Computed values

SrCuZnGe2 (space group P4/nmm), (100) surface, 6.4 Å film; GGA-PBEsol; specific surface energy: 0.92 J m-2